DFT results

## GaBAsSb [R3m, No. 160], biaxial ε∥ = +0.8%, (0001) plane
PBEsol results
cell volume per atom: 20.5 Å³/atom

## cubic SrF2 [Fm-3m, No. 225]
optB88-vdW results
harmonic average of the effective mass of holes over crystal directions: 2.235 m₀